{"formula": "(101) surface of α-cristobalite SiO2 with 4.9 Q³ silanols/nm²", "case": "band of the O-H stretch of hydrogen-bonded OH bonded to Si (one mode per cell) at the reacting site after the step Hf-O-H* + Ti(OMe)4 → Hf-O-Ti(OMe)3* + MeOH (earlier: HfCl4 binds at O-H and loses Cl as HCl, then H2O replaces the grafted group's Cl with OH, releasing HCl (three times)), A_cell = 1.6 nm²", "xc": "rev-vdW-DF2", "remark": "such values missed their lab check in r2SCAN+rVV10; the product may have lower forms", "harmonic wavenumber [cm-1]": 2964}